At the r2SCAN+rVV10 level, Na2CeYSe4 (P2/m) shows an E_form of -1.97 eV/atom.
At the r2SCAN meta-GGA level, Sc6Sn2Sb (P-62m) shows an E_form of -0.69 eV/atom.
At the r2SCAN+rVV10 level, SrCa2YTe4 (P2/m) shows an E_form of -1.83 eV/atom.
At the r2SCAN+rVV10 level, C6H4ClN3O5 (P21/c) shows an E_form of -0.15 eV/atom.
At the r2SCAN meta-GGA level, LaSc3Ni8 (P3m1) shows an E_form of -0.38 eV/atom.
According to r2SCAN+U, NiIrSbO6 (P42nm) has an E_form of -1.30 eV/atom.
According to r2SCAN meta-GGA, Sc2Zr3Si4 (P21/c) has an E_form of -0.88 eV/atom.
At the r2SCAN meta-GGA level, MnCu4Sn (F-43m) shows an E_form of -0.04 eV/atom.
At the r2SCAN meta-GGA level, Sr3MgSi2O8 (P-3m1) shows an E_form of -3.25 eV/atom. In the lab, Sr3MgSi2O8 (P21/c) shows a formation enthalpy of -1058.9 kcal/mol (298 K).
At the r2SCAN meta-GGA level, Cu3ZnCr8Se16 (R3m) shows an E_form of -0.75 eV/atom.
At the r2SCAN meta-GGA level, TaW4Mo4 (I4/mmm) shows an E_form of -0.07 eV/atom.
According to r2SCAN+rVV10, VTe4 (P4/nbm) has an E_form of -0.22 eV/atom.
At the r2SCAN meta-GGA level, MgCu8 (I4/mmm) shows an E_form of -0.01 eV/atom.
At the r2SCAN meta-GGA level, Cu2PdSe4 (Imma) shows an E_form of -0.21 eV/atom.
At the r2SCAN meta-GGA level, Ca2Ag3Ga2 (C2/m) shows an E_form of -0.33 eV/atom.
At the r2SCAN meta-GGA level, CaPd6Al4 (P-6m2) shows an E_form of -0.86 eV/atom.